First-principles data

When C15 ZrNi2 (r2SCAN-optimized geometry) is calculated with r²SCAN (remark: the lattice has imaginary phonons at 295 K in one or more functionals), the average Fermi velocity is 2.69 ×10⁵ m/s.
When the reaction HfCp2Cl2 → Hf(C5H5)2Cl* + Cl* (HfCp2Cl2 = dichlorobis(cyclopentadienyl)hafnium) on bare TiSi2(001) in the C54 phase (in-plane cell area 1.57 nm²) is calculated with r2SCAN+rVV10 (remark: this method missed its lab check on barriers; the adsorbed molecule has a nearly broken bond; the slab has a lower form), the ΔE‡ (from the adsorbed state) is 0.58 eV.
When diffusion of the Co self-interstitial along the coincidence interface of Si-terminated CoSi2(111) with β-Si3N4(0001) (4:1 surface unit cells, twist angle 0°, in-plane strain in Si3N4 of -1.2% and -1.2%) is calculated with GGA-PBEsol (remark: the same calculation in r2SCAN missed its lab check; an idealized interface; not relaxed in its magnetic state), the E_seg relative to the same defect in bulk CoSi2 (negative = bound) is 0.16 eV.
When a C interstitial (C_i) in zinc-blende SiGe (an ordered alloy, charge -1, spin 1/2, about Cs symmetry, nucleus: Ge with 1 C at 1.88 Å and 2 Si at 2.32 Å, with the most spin) is calculated with PBEsol on HSE06 geometries (remark: the isotropic part lacks core polarization), the ⁷³Ge isotropic HF parameter a is -29.8 MHz and the ⁷³Ge anisotropic hf coupling A_aniso (A∥ = A_iso + 2A_aniso) is -16.0 MHz.
We ran GGA-PBEsol on H on O's site in ZnInGaO4 (space group R3m) (ordered model, (1 Ga + 3 Zn)-coordinated O site, charge +1) and found that its H-Zn bond length (3 nearest Zn atoms) is 1.90 Å, its H–Zn bond-stretching force constant (3 nearest Zn neighbours) is 0.1 eV/Å², its d(H–Ga) to the closest Ga atom is 2.68 Å and its spring constant for stretching between hydrogen and the closest gallium atom is -0.4 eV/Å².
We ran r²SCAN on Cu (space group Fm-3m) (in compression along [111], other stresses relaxed) (remark: past the first instability in r2SCAN) and found that its smallest eigenvalue ρv² of the acoustic tensor under 14% compressive strain is -6.5 GPa.
We ran transition-state theory on r2SCAN+rVV10 on MoCl5 adsorbed on a full inhibitor layer of 1,2,4-triazole (bound by triazole → C2H2N3* + ½ H2; 5.6 per nm²) on bare TiN(100) (1.78 nm² cell, gas at 10 Pa) (remark: not checked against measurements; with estimated vibrations) and found that its lg θ_eq for molecular adsorption at 400 °C, with no reactions considered is -6.0.
We ran ωB97M-V//ωB97X-D3(BJ) on gaseous AlH(NHMe) (name: hydrido(methylamido)aluminium) (remark: not checked against measurements) and found that its vertical IP is 7.47 eV, its adiabatic ionization energy is 6.61 eV, its vertical electron affinity (VEA) is 0.70 eV, its EA_ad is 1.08 eV and its first VDE of the corresponding monoanion is 1.34 eV.
We ran HSE06-D3(BJ)//r2SCAN+rVV10 on the etch step (*Si)2Si(OH)2 + H2O2(g) → (*Si)Si(OH)3 + *Si(OH) (H2O2 breaking the Si-Si back bond; once the site has reacted with 1 H2O) on Si(111) capped by a monolayer of H, one on each topmost Si (1.15 nm² slab cell) (remark: not checked against measurements) and found that its energy change from the separated reactants to the product is -4.41 eV.
When one Ir atom on free-standing pristine monolayer 1H-WSe2, at 2% biaxial tension (at the transition state for passing through) is calculated with r2SCAN+rVV10, the E_def of the sheet is 5.55 eV.
We ran r2SCAN+rVV10 on r2SCAN geometries on cleavage fracture on a (111) plane decorated with Cu_Pt substitutional defects in Pt (space group Fm-3m, #225) (Cu areal density 3.72 nm⁻², i.e. 1 per 4 in-plane primitive cells, uncharged cell, interlayer spacing 2.27 Å at the cut) (remark: not checked against measurements) and found that its relaxed work of separation W_sep (both surfaces combined) is 4.44 J/m^2.
We ran RPBE-D3//r2SCAN+rVV10 on Si(nPr)Cl3 adsorbed on bare monoclinic WO3(001) (coverage 0.92 per nm², reacted: split into SiC3H7Cl2 (on O and W) and Cl (on W), 1 Si-Cl bond opened) (remark: not checked against measurements; other products may be lower) and found that its reactive adsorption energy from the gas (negative if exothermic) is -0.45 eV.